First-principles data

a free-standing (101) film of 6 cation layers cut from anatase (I41/amd) TiO2, 2×1 cell, bare, doped with 2 Dy for Ti and 1 O vacancy per 39 Å² cell, dopants in the outermost cation layer by LDA on r²SCAN+rVV10 geometries (remark: the same calculation in r2SCAN+rVV10 missed its lab check) -> E_seg of Dy from mid-film, negative = favorable -0.375 eV per Dy
a free-standing (001) film of 6 cation layers cut from polar orthorhombic (Pca21) ZrO2, polar axis c, 1×2 cell, with 2 × (OH⁻ added on the positive face and H⁺ added on the negative face), doped with 2 Dy for Zr and 1 O vacancy per 53 Å² cell, dopants in the outermost cation layer at the polarization's positive face by LDA on r²SCAN+rVV10 geometries (remark: the same calculation in r2SCAN+rVV10 missed its lab check; includes a lasting rearrangement of the host; the doped film is only metastable with the dopants in the middle; includes a rearrangement of a face with the dopants in the middle) -> E_seg of Dy from mid-film, negative = favorable -0.068 eV per Dy